Simulation summary

Within r2SCAN, Y2GeAs2 (space group P3m1) is found to have an energy released on N₂ uptake of 0.81 eV per molecule and a first-step N₂ uptake by mass of 3.5 %.
Within r2SCAN+rVV10, Pd1 Pt1 Sr2 (space group Amm2, orthorhombic) is found to have an energy released on N₂ uptake of 2.54 eV per molecule.
Within r2SCAN, rock-salt LaSb is found to have an energy released on N₂ uptake of 0.51 eV per molecule and a first-step N₂ uptake by mass of 2.0 %.
As1 Cu1 Mg1 (space group Pnma, orthorhombic) was studied in r2SCAN, where its energy released on N₂ uptake equals 1.11 eV per molecule and its first-step N₂ uptake by mass equals 2.3 %.